Simulation summary

MnFe3Co4 (Cm), +2.4% biaxial strain in the (001) plane, other dimensions held
functional: PBEsol
magnetic moment per atom: 2.18 Bohr magnetons per atom

Al2PBi (R3m)
functional: PBEsol
V/N: 25.7 Å3/atom